the (011) head-to-tail 90° domain wall in ferroelectric orthorhombic HfO₂ (Pca21) (a twin that exchanges b and c, by the operation (a,c,b)) was studied in LDA on r²SCAN+rVV10 geometries (remark: not checked against measurements), where its domain wall energy per unit area equals 348.1 mJ/m² and its barrier for the whole wall to move one step, with oxygen staying in its cation tetrahedron equals 19.6 mJ/m².

an (010)-oriented 180° domain boundary in polar orthorhombic Hf₀.₅Zr₀.₅O₂, space group Pca2_1 (with the tetragonal pattern reversed and the polar layers in register, which is locally Pbca, cations ordered in planes that alternate along c) was studied in GGA-PBEsol (remark: not checked against measurements), where its domain wall energy per unit area equals -24.1 mJ/m², its barrier for the whole domain wall to move one step, with oxygen crossing the cation plane equals 209.3 mJ/m² and its ΔP_wall, oxygen crossing the cation plane equals 134.1 μC/cm2.

the (011) head-to-tail 90° domain wall in ferroelectric orthorhombic ZrO₂ (Pca21) (a twin that exchanges b and c, by the operation (-a,c,b)) was studied in HSE06 on r²SCAN+rVV10 geometries (remark: not checked against measurements), where its domain wall energy per unit area equals 513.2 mJ/m² and its barrier for the whole wall to move one step, with oxygen staying in its cation tetrahedron equals 87.1 mJ/m².

Within LDA on r²SCAN+rVV10 geometries, the (10-10)-oriented 180° domain wall in AlN with the wurtzite structure (zigzag inversion domain boundary of IDB* type, (0001) biaxial strain of +1%) (remark: not checked against measurements) is found to have a domain wall energy per unit area of 252.1 mJ/m² and a domain-wall motion barrier per unit wall area of 461.8 mJ/m².

Within r²SCAN, the (100)-oriented 180° domain wall in tetragonal BaTiO₃ (-0.5% biaxial strain, ⊥ Ps) (remark: not checked against measurements; the domains themselves are metastable) is found to have a domain wall energy per unit area of 15.3 mJ/m².

the (21-30)-oriented 180° domain wall in ZnO with the wurtzite structure (IDB* wall with one kink per 2.5 unit cells, moving by kink propagation, +5% biaxial strain in the basal plane) was studied in LDA on r²SCAN+rVV10 geometries (remark: not checked against measurements), where its domain wall energy per unit area equals 138 mJ/m² and its domain-wall motion barrier per unit wall area equals 36.3 mJ/m².

Within HSE06 on r²SCAN+rVV10 geometries, the (31-40)-oriented 180° domain wall in InN with the wurtzite structure (IDB* wall with one kink per 3.5 unit cells, moving by kink propagation, +4% biaxial strain in the basal plane) (remark: not checked against measurements) is found to have a domain wall energy per unit area of 174.9 mJ/m² and a domain-wall motion barrier per unit wall area of 63.3 mJ/m².

Within r²SCAN on r²SCAN+rVV10 geometries, the (21-30)-oriented 180° domain wall in Zn₀.₇₅₀Mg₀.₂₅₀O with the wurtzite structure (IDB* inversion domain boundary, kinks every 2½ unit cells, wall step by motion of these kinks, one realization of random disorder on 216 sites) (remark: not checked against measurements) is found to have a domain wall energy per unit area of 177 mJ/m².

the (10-10)-oriented 180° domain wall in Al₀.₅₈₃In₀.₄₁₇N with the wurtzite structure (inversion domain boundary of zigzag IDB* type, one randomly generated alloy arrangement with 216 sites) was studied in r²SCAN on r²SCAN+rVV10 geometries (remark: not checked against measurements), where its domain wall energy per unit area equals 246 mJ/m².

Within LDA on r²SCAN+rVV10 geometries, the (31-40)-oriented 180° domain wall in GaN with the wurtzite structure (IDB* wall with one kink per 3.5 unit cells, moving by kink propagation, +5% biaxial strain in the basal plane) (remark: not checked against measurements) is found to have a domain wall energy per unit area of 280.3 mJ/m² and a domain-wall motion barrier per unit wall area of 109.0 mJ/m².